{"compound": "cubic Rb₂TiF₆", "system": "fluorine-site sulfur, 1 out of 24", "method": "DFT-LDA", "total spin moment ms of the cell [μ_B]": 1, "largest local spin magnetic moment μ_spin [μ_B]": 0.950}
{"compound": "ordered Cd₀.₄Zn₀.₆S", "space_group": "Cm", "system": "neutral vacant cadmium site (site 1 of 2), 30-atom supercell", "method": "DFT (PBEsol)", "remark": "doubtful: the moment doesn't fit the electron count, so bands are partly filled on this k-mesh", "total spin moment ms of the cell [μ_B]": 0.600, "largest local spin magnetic moment μ_spin [μ_B]": 0.103}
{"compound": "Ag₃PSe₄", "space_group": "Pmn2₁", "system": "selenium-site silicon (site 1 of 3), 12.5% Si doping", "method": "TASK", "remark": "doubtful", "total spin moment ms of the cell [μ_B]": 0.448, "largest local spin magnetic moment μ_spin [μ_B]": 0.108}
{"compound": "tetragonal LaVO₄", "space_group": "I4₁/amd", "system": "lanthanum-site sodium, 1 out of 6", "method": "DFT (PBEsol)", "total spin moment ms of the cell [μ_B]": 2, "largest local spin magnetic moment μ_spin [μ_B]": 0.124}
{"compound": "Cu₂CdSnSe₃Te", "space_group": "Cm", "system": "copper-site nickel, 25% Ni doping", "method": "r2SCAN meta-GGA", "total spin moment ms of the cell [μ_B]": 1.083, "largest local spin magnetic moment μ_spin [μ_B]": 0.924}
{"compound": "CaV₂O₆", "space_group": "C2/c", "system": "vanadium-site tungsten, 1 out of 8", "method": "DFT (PBEsol)", "total spin moment ms of the cell [μ_B]": 0.998, "largest local spin magnetic moment μ_spin [μ_B]": 0.235}
{"compound": "InAlTe₃", "space_group": "Cc", "system": "aluminum-site cadmium, 1 out of 6", "method": "BLYP+D3(BJ)", "remark": "doubtful: the moment doesn't fit the electron count, so bands are partly filled on this k-mesh", "total spin moment ms of the cell [μ_B]": 0.535, "largest local spin magnetic moment μ_spin [μ_B]": 0.203}
{"compound": "Ba₃SrNb₂O₉", "space_group": "P3̄m1", "system": "barium-site lutetium (12-fold site), 1 out of 9", "method": "r2SCAN+D3(BJ)-ATM", "total spin moment ms of the cell [μ_B]": 1, "largest local spin magnetic moment μ_spin [μ_B]": 0.083}
{"compound": "ordered BiSeCl₀.₅I₀.₅", "space_group": "P3m1", "system": "iodine-site sulfur, 1 out of 4", "method": "LDA (VWN)", "total spin moment ms of the cell [μ_B]": 0.915, "largest local spin magnetic moment μ_spin [μ_B]": 0.219}
{"compound": "TaIrCoAl", "space_group": "R3m", "system": "aluminum-site germanium, 1 out of 8", "method": "HSE06 hybrid DFT", "remark": "doubtful", "total spin moment ms of the cell [μ_B]": 0.250, "largest local spin magnetic moment μ_spin [μ_B]": 1.825}
{"compound": "Cd₆S₄SeTe", "space_group": "R3", "system": "cadmium-site indium (next to 3 S and 1 Se), 1 out of 12", "method": "rMS-RPBEl", "remark": "doubtful: the moment doesn't fit the electron count, so bands are partly filled on this k-mesh", "total spin moment ms of the cell [μ_B]": 0.780, "largest local spin magnetic moment μ_spin [μ_B]": 0.222}
{"compound": "orthorhombic LaInO3", "space_group": "Pnma", "system": "P substituting for O (4-fold site), 1 in 24", "method": "r2SCAN meta-GGA", "total spin moment ms of the cell [μ_B]": 1, "largest local spin magnetic moment μ_spin [μ_B]": 0.467}